Computed values

Within rMS-RPBEl, hexagonal HfMo<sub>2</sub>N<sub>3</sub> [P6<sub>3</sub>22] (remark: doubtful: it includes the strain energy of another functional's geometry) is found to have a formation energy per atom of -0.6 eV atom⁻¹. Within DD-PBE0, a neutral Ti vacancy (10-fold site) in Ti2PtNiSi2 [R3m] (24-atom cell) (remark: doubtful) is found to have a calculated largest energy gap near the Fermi level of 0.378 eV and a calculated E<sub>LUMO</sub> − E<sub>HOMO</sub> of 0.378 eV. Within r2SCAN meta-GGA, monoclinic Cu<sub>2</sub>NiGeO<sub>5</sub> [C2/m] is found to have a net magnetic moment μ of 0.4 Bohr magnetons per atom. TiSiC2 [P3m1] was studied in DFT-LDA, where its m<sub>h</sub>* (harmonic average over directions) equals 0.363 m_0. Zn replacing Ag in hexagonal Au<sub>5</sub>Ag [P-6m2] (1-in-4 replacement) was studied in rMS-RPBEl, where its mean density of states in a window of roughly ±0.4 eV centred on E<sub>F</sub> equals 0.312 states/eV per atom. Within DFT (PBEsol), a neutral F vacancy (site 1 of 2) in rhombohedral Li<sub>2</sub>MgCoF<sub>6</sub> [R3] (40-site supercell) is found to have a net spin magnetic moment per cell of 11 μB and a maximum local spin moment of 2.493 μB. Within DFT (PBEsol), a neutral Al vacancy in CaAl2S2Se2 [Cccm] (56-atom cell) is found to have a calculated E<sub>LUMO</sub> − E<sub>HOMO</sub> of 0.089 eV. Within r2SCAN meta-GGA, a neutral Cr vacancy in Mo3Cr [Pm-3n] (32-atom cell) is found to have a mean density of states in a window of roughly ±0.4 eV centred on E<sub>F</sub> of 0.746 states/eV per atom. Ti2AlN [P63/mmc] was studied in PET-OMat-S (machine-learned potential), where its average volume per atom equals 13 Å³ per atom. Within DFT (PBEsol), a neutral Ca vacancy in tetragonal Ca<sub>2</sub>ScRh<sub>7</sub>P<sub>3</sub> [I-4m2] (26-atom simulation cell, with respect to the elemental phases) is found to have a formation enthalpy of 4.1 eV. Within DFT-LDA, a neutral Ni vacancy in hexagonal BaNi<sub>2</sub>Si [P6<sub>3</sub>/mmc] (32-atom simulation cell, with respect to the elemental phases) (remark: doubtful: it includes the strain energy of another functional's geometry) is found to have a formation enthalpy of 1.2 eV. A (010)-oriented surface of monoclinic IrSiTe [P2<sub>1</sub>/c] (6.3-Å-thick slab) was studied in TASK, where its electron affinity (EA) equals 4.4 eV. tetragonal ZrMoO<sub>4</sub> [I4<sub>1</sub>/amd] was studied in r2SCAN meta-GGA, where its net magnetic moment μ equals 0.3 Bohr magnetons per atom. A neutral Cd vacancy (site 1 of 5) in triclinic Pb<sub>2</sub>Cd<sub>5</sub>Te<sub>7</sub> [P1] (28-site supercell) was studied in DFT (PBEsol), where its calculated largest energy gap near the Fermi level equals 0.598 eV and its calculated E<sub>LUMO</sub> − E<sub>HOMO</sub> equals 0.139 eV. Within HSE06 hybrid DFT, monoclinic Sr<sub>2</sub>PdAg [P2<sub>1</sub>/m] (remark: doubtful: it includes the strain energy of another functional's geometry) is found to have a formation energy per atom of -0.5 eV atom⁻¹. Within DFT (PBEsol), tetragonal HfVTa<sub>4</sub>Si<sub>4</sub> [P4/m] is found to have an average volume per atom of 15 Å³ per atom. Neutral antisite P on the Se sublattice in hexagonal Ti<sub>4</sub>C<sub>2</sub>PSe [P-6m2] (32-site supercell) was studied in r2SCAN meta-GGA, where its mean density of states in a window of roughly ±0.4 eV centred on E<sub>F</sub> equals 0.430 states/eV per atom. Within SevenNet-0 (machine-learned potential), monoclinic CaMgCo<sub>3</sub>O<sub>8</sub> [Cm] is found to have a shear sound speed (polycrystalline) of 2.730 km s⁻¹ and a Θ<sub>D</sub> (elastic) of 413.8 K. K replacing La (9-fold site) in tetragonal La<sub>8</sub>As<sub>5</sub>P [I-4] (1-in-16 replacement) was studied in DFT (PBEsol) (remark: doubtful), where its substitution energy equals 1.5 eV. Within r2SCAN meta-GGA, a (10-10) film of Sc6Zr2Ag (about 15 Å thick (on the ordered crystal's own axes), with Lu for the outermost Sc) is found to have an E<sub>vac</sub> − E<sub>F</sub> of 3.6 eV. Tl3SeF [P21/m] was studied in r2SCAN meta-GGA, where its length of lattice vector a equals 7.752 Å, its unit cell dimension b equals 4.266 Å, its lattice constant c equals 8.822 Å, its mass density equals 8.143 g/cc, its average distance from each atom to its closest neighbor equals 2.772 Å and its angle between the a and c axes of the conventional cell equals 96.27 degrees. Within PET-OMAD-S (machine-learned potential), tetragonal Sc<sub>2</sub>TiNbGe<sub>2</sub> [P-4m2] is found to have an elastic constant C<sub>44</sub> of 54.18 GPa and a VRH Poisson's ratio of 0.311. Within DFT-LDA, Cd2Si2SbPAs2 [C2] (remark: doubtful: it includes the strain energy of another functional's geometry) is found to have a mixing enthalpy with respect to I212121 CdSiPAs and I212121 CdSiSbAs of 0.581 meV/atom. monoclinic CaTlI<sub>3</sub> [P2<sub>1</sub>/m] was studied in vdW-DF-cx, where its calculated energy band gap equals 3.1 eV. A (100)-oriented surface of tetragonal Sc<sub>2</sub>MnGe<sub>2</sub> [P4/mbm] (9.8-Å-thick slab) was studied in r2SCAN meta-GGA (remark: not the ground state), where its E<sub>vac</sub> − E<sub>F</sub> equals 3.3 eV. Within r2SCAN+rVV10, neutral antisite Au on the Co sublattice in rhombohedral AuCoO<sub>2</sub> [R-3m] (28-atom simulation cell, with respect to the elemental phases) is found to have a formation enthalpy of 6.0 eV. Within r2SCAN+SOC, hexagonal La<sub>6</sub>InPb<sub>2</sub> [P-62m] is found to have an average volume per atom of 34 Å³ per atom. Within HSE06 hybrid DFT, tetragonal CaHfIr [P4/nmm] (remark: doubtful: it includes the strain energy of another functional's geometry) is found to have a formation energy per atom of -0.7 eV atom⁻¹. Within r2SCAN meta-GGA, monoclinic In<sub>4</sub>Ga<sub>11</sub>GeP<sub>4</sub>Sb<sub>12</sub> [Cm] is found to have a mean density of states in a window of roughly ±0.4 eV centred on E<sub>F</sub> of 0.107 states/eV per atom. Neutral antisite Ti on the Pt sublattice (site 2 of 4) in tetragonal Ti<sub>2</sub>Pt<sub>9</sub>Ge [P4/mmm] (24-atom simulation cell, with respect to the elemental phases) was studied in r2SCAN+D3(BJ)-ATM, where its formation enthalpy equals 0.0 eV. Within SOGGA, a (11-20)-oriented surface of trigonal Zr<sub>4</sub>Sb<sub>2</sub>AsP [P-3m1] (7.7-Å-thick slab) (remark: doubtful: it includes the strain energy of another functional's geometry) is found to have a surface energy per unit area of 1.7 J m-2. KNa2VO4 [I-42m] was studied in r2SCAN meta-GGA, where its formation energy per atom equals -2.4 eV atom⁻¹.